First-principles data

We ran transition-state theory on ωB97M-V//r2SCAN+rVV10 (no better than guessing on published processes) on the initial uptake of SiH4 with no inhibitor on Ge(100)-(2×1):H with one H per dimer atom versus amorphous SiO<sub>2</sub> with 4.1 OH nm⁻² (precursor pressure of 10 Pa) (remark: r2SCAN+rVV10 missed its lab check on sticking probabilities; first steps on ideal surfaces, not a film's selectivity; one patch of a glass that a learned potential made; the slab has a lower form; this approach missed its lab check on selectivity) and found that its log10 of the uptake rate on H-terminated Ge over that on SiO2 (400 °C) is -3.5, its log10 of the uptake rate on H-terminated Ge over that on SiO2 (500 °C) is -2.9 and its log10 of the uptake rate on H-terminated Ge over that on SiO2 (600 °C) is -2.4.